Simulation summary

| Formula | Case | Functional | Remark | log₁₀ of uptake rate on TiSi2(001) over SiO2 (lower limit, 250 °C) | log₁₀ of uptake rate on TiSi2(001) over SiO2 (lower limit, 350 °C) | Upper limit of lg(R_TiSi2(001)/R_SiO2) at T = 250 °C | Upper limit of lg(R_TiSi2(001)/R_SiO2) at T = 350 °C |
|---|---|---|---|---|---|---|---|
| bare (001) face of TiSi2 in the C54 structure versus a-SiO2 with an areal OH density of 4.1 nm⁻² | initial uptake of tricarbonyl(trimethylenemethane)ruthenium after the inhibitor butanethiol (100 Pa; a full layer wherever it stays), gas-phase precursor at a pressure of 10 Pa | transition-state theory on rev-vdW-DF2//r2SCAN+rVV10 (no better than guessing on published processes) | this method missed its lab check on sticking probabilities; first steps on ideal surfaces, not a film's selectivity; one patch of a glass that a learned potential made; the limits are for a further step that takes 1 s or no time; the reference surface relaxed to a lower form; the slab has a lower form; this approach missed its lab check on selectivity; uptake on TiSi2(001) is rough | -33.1 | -27.9 | -30.7 | -23.8 |